DFT results

intermetallic BaAuZn2Ga (I4mm, no. 107) by LDA => density of states within about 0.2 eV of the Fermi level 0.556 states/eV per atom
intermetallic SrScIr4 (F-43m, no. 216) by r2SCAN-L => density of states within about 0.2 eV of the Fermi level 0.903 states/eV per atom
intermetallic CrCu4In (F-43m, no. 216) by r²SCAN => density of states within about 0.2 eV of the Fermi level 0.418 states/eV per atom, spin polarisation near the Fermi level 0.11 %, shear modulus (Hill average) 49.45 GPa, Young's modulus (Hill average) 131.3 GPa, elastic constant C11 177.4 GPa, elastic constant C12 101.6 GPa
intermetallic TaMoCo2 (Pmmm, no. 47) by MS2 => density of states within about 0.2 eV of the Fermi level 0.901 states/eV per atom
intermetallic V2Al3 (P4/m, no. 83) by GGA-PBEsol => density of states within about 0.2 eV of the Fermi level 0.693 states/eV per atom, shear modulus (Hill average) 79.99 GPa, Young's modulus (Hill average) 201.9 GPa, elastic constant C11 234.9 GPa, elastic constant C12 78.54 GPa, elastic constant C13 113.4 GPa
ScZrRhCu (F-43m), at 12 GPa by LDA => density of states within about 0.2 eV of the Fermi level 0.693 states/eV per atom, mean Fermi velocity 4.149 10⁵ m/s
intermetallic Ba2SrCaAu (P4/mmm, no. 123) by GGA-PBEsol => density of states within about 0.2 eV of the Fermi level 0.843 states/eV per atom, shear modulus (Hill average) 9.70 GPa, Young's modulus (Hill average) 24.95 GPa, elastic constant C11 36.72 GPa, elastic constant C12 8.38 GPa, elastic constant C13 12.43 GPa
TiTaCo2Ge2 (P4mm), on the lattice of TiTaV2Ge2 by LDA => density of states within about 0.2 eV of the Fermi level 0.815 states/eV per atom, largest spin moment on one atom 0.002 μB
intermetallic Li2Zn3Al (R-3m, no. 166) by r2SCAN+D3(BJ) => density of states within about 0.2 eV of the Fermi level 0.251 states/eV per atom
intermetallic Nb5Pd (Cmmm, no. 65), +2% biaxial strain in the (010) plane, other dimensions held by r²SCAN => density of states within about 0.2 eV of the Fermi level 0.881 states/eV per atom, energy relative to the unstrained cell 17.00 meV/atom, mean in-plane stress, positive in tension 7.343 GPa
intermetallic Ca4Zn (I4/mmm, no. 139), on the lattice of Sr4Zn by MS-PBEl => density of states within about 0.2 eV of the Fermi level 1.059 states/eV per atom
magnesium scandium copper boride (Mg2Sc2Cu4B) (I4/mmm, no. 139) by r²SCAN => density of states within about 0.2 eV of the Fermi level 0.500 states/eV per atom